## ε-Cu15Si4
Meep, on r2SCAN results
wire-grid extinction ratio at 248 nm: 21.7 dB
wire-grid transmittance at 248 nm: 44 %

## MnBO3 (#15)
Meep, on r2SCAN+U with the gap of HSE06 results
wire-grid extinction ratio at 365 nm: 9.1 dB
wire-grid transmittance at 365 nm: 77 %

## YAu3Ga2 (Pnma)
r²SCAN results
magnetic moment: 0.00 μB per atom

## CuPdSr (#74)
r²SCAN results
volume: 19.4 Å³ per atom

## ZnMg2BN3 (#194)
AMSET without the carriers' screening of phonons (r2SCAN's bands fitted to HSE06's, with spin-orbit coupling) results
share of polar phonons in the pure crystal's scattering of electrons at 900 K: 99 %
ratio of the best axis's peak power factor with electrons at 900 K by AMSET to the worst axis's at that doping: 1.8
peak power factor with electrons at 900 K by AMSET along the best axis: 4.1 μW/(cm K²)
conductivity with 10¹⁹ electrons per cm³ at 900 K by AMSET: 34 S/cm
mobility with 10¹⁹ electrons per cm³ at 900 K by AMSET: 21 cm²/(V s)

## Zr2Y3N4 (#164)
r²SCAN results
width of the clear window above the lowest plasmon: 0.00 eV
width of the hyperbolic range of photon energy: 0.00 eV
chroma C*: 33
lightness L*: 83
redness a*: -10
yellowness b*: 32

## MoTaTi (#12)
r²SCAN results
magnetic moment: 0.00 μB per atom

## Mo8W2Nb (#12), (112) facet
r²SCAN results
work function: 4.54 eV

## AlCs3O3 (#14), gap: HSE06, wavelength: 589, thickness: 500
r2SCAN with independent particles and HSE06's gap, where absorption reaches 1 per μm results
remark: 0.46 eV above the gap
photon energy at which absorption reaches 1 per μm: 4.29 eV

## V6Sr8O19 (#5)
r2SCAN+U results
shear modulus: 80 GPa
Young's modulus: 203 GPa

## RhMn8 (#139)
r²SCAN results
largest atomic moment: 3.83 μB
magnetisation: 0.00 T
size of the spin polarisation at Fermi level: 0.00 %
lead of parallel spins over the best other order: -251 meV per magnetic atom

## GaY2S (#63), temperature: 300, mass of: Ga, mass: 27.0
Boltzmann equation in r2SCAN, with Ga's mass set to 27 results
mean width of the phonons, as a share of their frequency, at 300 K by the Boltzmann equation in r2SCAN, with one element's mass changed: 1.38 %
share of the lattice thermal conductivity that is tunnelling between modes at 300 K by the Boltzmann equation in r2SCAN, with one element's mass changed: 1.06 %
share of the heat-carrying phonons' scattering that is by four-phonon collisions at 300 K by the Boltzmann equation in r2SCAN, with one element's mass changed: 7.4 %
free path beyond which half of the heat is carried at 300 K by the Boltzmann equation in r2SCAN, with one element's mass changed: 107.3 nm

## Al2Sc5O2 (#74)
r²SCAN results
formation energy: -1.60 eV per atom

## Ag2MgGeTe4 (I-4)
r²SCAN results
volume: 31.9 Å³ per atom

## PtNa2S3 (#12)
r2SCAN+rVV10 results
shear modulus: 30 GPa
Young's modulus: 78 GPa

## Cd2Si2AsP3 (C2)
r2SCAN, without spin-orbit coupling, over all directions results
electron effective mass: 0.37 electron masses

## Ti3B4 (Immm)
anisotropic Eliashberg theory in r2SCAN results
superconducting temperature by anisotropic Eliashberg theory in r2SCAN, with any correction for spin-orbit coupling: 0.0 K

## Gd3SbO7 (#63)
r²SCAN results
shear modulus: 89 GPa
Young's modulus: 227 GPa

## InPd5P (#123)
r²SCAN results
formation energy: -0.60 eV per atom

## anti-Ruddlesden–Popper Ca4As2O (I4/mmm), no spin
r²SCAN results
bulk modulus: 62 GPa

## BaSF (C2/m)
r²SCAN results
shear modulus: 23 GPa
Young's modulus: 60 GPa

## V5P2N (#55)
r²SCAN results
resistivity at 300 K of a square wire 8 nm wide in r2SCAN, with any correction for spin-orbit coupling: 108.7 μΩ cm
Drude lifetime of the electrons at 300 K: 11.8 fs
phonon-limited resistivity at 77 K by Ziman's formula in r2SCAN, with any correction for spin-orbit coupling: 10.05 μΩ cm
plasma energy in r2SCAN: 1.90 eV
rise of the phonon-limited resistivity with temperature at 300 K in r2SCAN, with any correction for spin-orbit coupling: 0.417 % per K
ratio of the highest to the lowest resistivity by direction in r2SCAN, with any correction for spin-orbit coupling: 2.05

## BiGaO3 (Pcca), gap: HSE06
r2SCAN with the gap of HSE06, with independent particles results
thickness for an optical density of 3 at 193 nm: 79 nm
film's refractive index n at 193 nm: 2.59
film's extinction coefficient k at 193 nm: 1.30

## Mo5Ge3 (#140), (110) facet
r²SCAN results
surface energy: 1.72 J/m²